crystal	symmetry	functional	remark	enthalpy of formation [eV/atom]
Ag2AuSn	Pm	DFT-r2SCAN	doubtful: it includes the strain energy of another functional's geometry	-0.02